Zn2Sn2As3N (C2), Ni on Sn's site, in equilibrium with the phases into which the crystal would decompose; r2SCAN with HSE06 band edges; defect formation energy at mid-gap: 2.46 eV